First-principles data

GGA-PBE predicts that NaMo3Se3 (space group P63/m) ((11-20)-plane biaxial strain: -0.5%) has a volume of 21.6 Å³ per atom.
r²SCAN gives ordered GaAs0.6Sb0.4 (space group R3m) ((11-20)-plane biaxial strain: +1.2%) an energy relative to the unstrained cell of 2.890 meV/atom and a mean in-plane stress, positive in tension of 1.587 GPa.
GGA-PBE predicts that a sheet of BP has an ionization potential of 5.12 eV.
Stillinger-Weber (force field) predicts that Cd6S3Se2Te (space group P31m) (+3% strain along the [1-100] axis, no transverse cell relaxation) has an energy relative to the unstrained cell of 7.394 meV/atom and a uniaxial stress, positive in tension of 2.846 GPa.
GGA-PBEsol gives Rb4CuPBr3 (space group P-6m2) (at 1 GPa) a net moment of 0.02 μB per atom.
HSE06@PBE predicts that Li2HgGeO4 (space group C2221) (-1.5% uniaxial strain parallel to [010]) has a calculated smallest direct gap of 3.061 eV.
rVV10 predicts that ordered Ga2S1.5Te1.5 (space group C2/m) has a density of states within about 0.2 eV of the Fermi level of 0.308 states/eV per atom.
GGA-PBEsol gives Au2CdSnTe4 (space group I-42m) (at 1 GPa) a density of states within about 0.2 eV of the Fermi level of 0.130 states/eV per atom.
r²SCAN gives Li2ZnOSe (space group P4/mmm) (+1.2% uniaxial strain along [100]) a calculated smallest direct gap of 0.877 eV.
Measurements on RuSi (Pm-3m) find a = 2.909 Å (CsCl type) and a density of 8.5 g/cm³ (β, B2). GGA-PBEsol gives B2 RuSi a lattice constant a of 2.910 Å, a density of 8.701 g/cm³ and a mean distance to the nearest neighbour of 2.520 Å.
r²SCAN gives ordered Mg2Ge0.5Si0.5O4 (space group P3m1) (-1.6% uniaxial strain parallel to [0001]) (remark: doubtful: the differences between the cells may be largely numerical noise or rounding) a mean electron mass of 0.44 electron masses.
GGA-PBE gives KSn3P3 (space group Pnma) (-2.4% uniaxial strain parallel to [010]) a uniaxial stress, positive in tension of -1.604 GPa.